DFT results

We ran DFT (LDA) on cubic ZrAuAl (space group F-43m) and found that its c44 is 68.81 GPa, its isotropic Poisson ratio (VRH) is 0.307, its polycrystalline P-wave velocity is 4.985 km s⁻¹, its transverse wave speed c_T in a polycrystalline solid is 2.633 km s⁻¹ and its Debye temperature from elastic constants is 323.3 K.